At the SevenNet-l3i5 (machine-learned potential) level, Hf₂NbO₈Ti (P2/m) shows a bulk modulus of 213 GPa.
At the PET-MAD-S 1.6 (machine-learned potential) level, AsCa₃F₃ (Pm3̄m) shows a bulk modulus of 45 GPa.